Simulation summary

compound  system  functional  remark  charge state with minimum formation energy at the GaN VBM [e]  thermodynamically stable charge state at E_F = E_CBM in GaN [e]
Ga dangling bond (backed by three N) with Si in place of the Ga near the interface of SiO2 on the polar faces of GaN  0.7 Å into the GaN from interface 1, the Ga face, (0001), of GaN against SiO2  TASK  one site in one model; shallow levels aren't counted  2  0.00